[TPSS] Hf3PdSb2Zr3 in P-62m (remark: doubtful: it includes the strain energy of another functional's geometry): heat of formation = -0.63 eV/atom
[DFT-PBEsol] BeCd2SeTe2 in Imm2: electron band mass = 0.11 m_0
[r²SCAN-L] FeB-type BMn in Pnma: magnetic moment per atom = 0.98 μ_B/atom; vs expt.: saturation moment per atom = 0.96 μB (extrapolated to 0 K)
[HSE06+D3(BJ)] KrF3 in P21/c, at 1 GPa (remark: without LO-TO splitting): highest Γ-point phonon frequency = 614 cm⁻¹
[PET-OMat-S (machine-learned potential)] Fe3Mo in Pm-3n: polycrystalline P-wave velocity = 5.988 km s⁻¹, polycrystalline transverse sound velocity = 3.158 km s⁻¹, θD^el = 453.0 K
[DFT-HSE06] cubic Hf3N4 in I-43d, +3% biaxial strain in the (110) plane, other dimensions held: computed smallest valence-to-conduction band gap at the same k-point = 1.974 eV, strain energy Es = 25.91 meV/atom, average in-plane normal stress (+ tensile, − compressive) = 10.88 GPa; vs expt.: unstrained Hf3N4 (cubic (c-Hf3N4), I-43d): band gap = 1.8 eV
[HSE06+BSE] HfMgO5Ti in Cmc21: binding energy Eb of the lowest-energy direct exciton = 1.069 eV, EX (lowest bright state) = 3.957 eV, refractive index at 589 nm including excitonic effects = 2.123
[DFT (LDA)] AlB4Mn2Mo in Pmmm (remark: doubtful: it includes the strain energy of another functional's geometry): heat of formation = -0.43 eV/atom
[r²SCAN+rVV10] MoS6SnV in P3m1, under 4 GPa pressure: average DOS within approximately ±0.2 eV of the Fermi level = 0.275 states/eV per atom, spin polarisation of the electronic states near the Fermi level = 53.93 %, largest atomic spin magnetic moment = 1.260 μB
[r²SCAN+D3(BJ)] CTe2 in Pbcn (remark: doubtful): electron band mass = 0.70 m_0
[HSE06+D3] C8H8ClNO6 in P-1 (remark: doubtful): harmonic mean of the directional hole effective masses = 4.394 m_0
[DFT-PBEsol] BiHgSn in I4mm (remark: doubtful: it relaxed to a cell whose proportions differ from the given one's by over 8%): c44 = 8.34 GPa, Poisson's ratio νH in the Hill approximation = 0.469, polycrystalline P-wave velocity = 2.460 km s⁻¹, polycrystalline transverse sound velocity = 0.596 km s⁻¹, θD^el = 68.03 K
[DFT-HSE06] Al2NiPt4Ru3 in Amm2 (remark: doubtful: it includes the strain energy of another functional's geometry): heat of formation = -0.39 eV/atom
[DFT-PBEsol] Ni2O5Sr3 in Immm: atomic volume = 13.4 Å³ per atom
[DFT-r2SCAN] Cd5Se3Te4Zn2 in R3m: atomic volume = 30.5 Å³ per atom
[MACE-MPA-0 (machine-learned potential)] Pb3STe2 in P3m1: heat of formation = -0.33 eV/atom
[DFT-HSE06] CsNa2P in R3m, on the lattice of CsNa2As: computed electronic band gap = 0.55 eV
[DFT-PBEsol] Fe5Ni7 in Cmmm: atomic volume = 10.7 Å³ per atom
[BEEF-vdW] TiCo in Pm-3m, -3.6% uniaxial strain along [111] (remark: doubtful): largest atomic spin magnetic moment = 0.942 μB
[WC] CrN5Zr4 in R-3m, uniaxial strain ε = +3.6% along [0001]: magnetic moment per atom = 0.22 μ_B/atom
[GFN1-xTB (tight binding)] CGe5 in Fmmm: atomic volume = 21.1 Å³ per atom
[DFT-r2SCAN] HfZrZn2Ga4 in I4/mmm, -0.5% biaxial strain in the (110) plane: atomic volume = 16.2 Å³ per atom
[DFT-PBEsol] Co10Mn8NiPd in I4/mmm: unit cell dimension a = 3.952 Å, unit-cell parameter c = 28.56 Å, D_calc = 8.887 g/cm³, average nearest-neighbour interatomic distance = 2.415 Å, shortest Co–neighbor distance in the first coordination shell = 2.369 Å, first-shell Co bond distance (max.) = 2.817 Å
[DFT-HSE06] GeIn2O7Sn in Cm: computed smallest valence-to-conduction band gap at the same k-point = 3.582 eV
[HSEsol] CSe2 in R-3c, at 1 GPa: computed smallest valence-to-conduction band gap at the same k-point = 2.946 eV
[SevenNet-l3i5 (machine-learned potential)] CuNi2Sn3 in R-3c: heat of formation = -0.16 eV/atom
[DFT (LDA)] O4PdTc in P21/c, (001) biaxial strain, ε = +1.5%: average DOS within approximately ±0.4 eV of the Fermi level = 0.556 states/eV per atom
[DFT (LDA)] AlBaBr6 in Fm-3m, under 3 GPa pressure: atomic volume = 38.2 Å³ per atom
[evGW@r²SCAN] Kr in Im-3m: computed electronic band gap = 12.61 eV; vs expt.: Kr (solid, Fm-3m): band gap = 11.61 eV
[PET-OMat-S (machine-learned potential)] Al2CoRh in P4/mmm, P4/mmm atomic arrangement with 33% mixed pairs: total energy with respect to the Fm-3m-ordered phase = -13.83 meV/atom
[DFT-HSE06] Mn3NSn in Cmcm (remark: doubtful: it relaxed to a cell whose proportions differ from the given one's by over 8%): average DOS within approximately ±0.2 eV of the Fermi level = 0.200 states/eV per atom, spin polarisation of the electronic states near the Fermi level = 59.18 %, largest atomic spin magnetic moment = 4.153 μB; vs expt.: Mn3NSn (T1 tetragonal (c/a > 1)): ordered moment = 3.5 μB (for Mn, Mn(III) site, approximate, preliminary data, neutron diffraction)
[DFT-r2SCAN] Fe8PdPt3 in P2/m: lowest ω_opt(Γ) (< 0 if imaginary) = 19.09 cm⁻¹